Simulation summary

Formula; Space group; Functional; Remark; Energy of mixing from Ni3Cu5 and Ni3Fe5 in the Cmmm structure [meV/atom]
Ni₃Fe₃Cu₂; Cmmm; WC; doubtful: it includes the strain energy of another functional's geometry; 28.67
Ni3Fe2Cu3; Cmmm; PET-OMat-S (machine-learned potential); doubtful: the cell and its end members may not have kept one structure; 40.99